DFT results

1. LaCrThN4 [#107]: r²SCAN density 8.69 g/cm³, energy above competing phases 142 meV/atom, cohesive energy 5.95 eV/atom, states at Fermi level 0.23 per eV per atom
2. Li4Mg3V2N6 [#12]: r2SCAN+rVV10 volume 10 Å³ per atom
3. NpSe3 [#223]: r2SCAN+rVV10 volume 21 Å³ per atom
4. CsNaTa2O6 [Fm-3m]: r²SCAN volume 13 Å³ per atom